Simulation summary

## δ-AuSn [P6₃/mmc], +1% axial strain along [0001] at fixed cross-section
r²SCAN results
remark: without LO-TO splitting
ω_max(Γ): 149 1/cm

## K2SCl6 [C2/m]
HISS results
remark: without LO-TO splitting
ω_max(Γ): 350 1/cm